First-principles data

| Formula | Space group | System | Theory | Remark | Density of states within about 0.4 eV of the Fermi level [states/eV per atom] |
|---|---|---|---|---|---|
| La4Zn3Si5 | No. 187 | Ag_Zn defect (site 1 of 2), 1 in every 9 substituted | mBEEF | - | 0.438 |
| YZnIn6 | No. 123 | - | r²SCAN | - | 0.457 |
| ZrNi5Si | No. 123 | Si_i^0 defect, periodic cell with 28 atoms | v2-sregTM | - | 0.455 |
| LaAg5 | No. 191 | Pt_Ag defect (6-fold site), 1 in every 30 substituted | PBEsol | - | 0.592 |
| Ge2Si3C3 | No. 38 | Ge_i^0 defect, periodic cell with 32 atoms | GFN1-xTB (tight binding) | - | 0.158 |
| NaRuBi2O6 | No. 146 | Na_i^0 defect, periodic cell with 30 atoms | r²SCAN | - | 0.482 |
| TiNbMnRu | No. 99 | Re_Mn defect, 1 in every 8 substituted | r²SCAN | - | 0.321 |
| Zr3TiWSi3 | No. 188 | Hf_Zr defect, 1 in every 12 substituted | LDA | - | 0.619 |
| ZrS (zirconium monosulfide) | No. 129 | Mg_Zr defect, with 25% magnesium | GFN1-xTB (tight binding) | doubtful: it relaxed to a cell whose proportions differ from the given one's by over 8% | 2.952 |
| Ti3IrO | No. 140 | - | r²SCAN | - | 0.719 |
| CaMg5Sc4 | No. 123 | Va_Sc^0 defect (next to 8 Mg and 6 Sc), periodic cell with 40 atoms | r2SCAN+D3(BJ)-ATM | - | 0.974 |
| Ca3Ag3Ga | P-1 | - | r²SCAN | - | 0.555 |